r²SCAN run on orthorhombic Eu1 Mg1 Pd1 [Pnma] (remark: the magnetic order is undecided) finished: magnetic moment per atom = 2.37 μB/atom
GGA-PBEsol run on hexagonal Ba1 Pt1 [P63/mmc] finished: magnetic moment per atom = 0.00 μB/atom